First-principles data

Cu₂SSe (P3m1), Sb_Se (site 3 of 3), 16.7% Sb by DFT (LDA) → near-Fermi-level density of states (DOS, window half-width ≈ 0.4 eV) 0.335 states/eV per atom
In₂PSb (112̄0) surface (R3m), 8.9 Å film by DFT (LDA) → ionization potential (IP) 4.91 eV
TiTaAl₆ (P4/mmm), Hf_Ta, 1 in 4 by LAK → near-Fermi-level density of states (DOS, window half-width ≈ 0.4 eV) 0.300 states/eV per atom
Co₃AlFe₂ (P3̄m1) by MS2 → near-Fermi-level density of states (DOS, window half-width ≈ 0.4 eV) 0.266 states/eV per atom, spin polarisation in the vicinity of the Fermi level 33.14 %, highest spin magnetic moment among all atomic sites 2.862 Bohr magnetons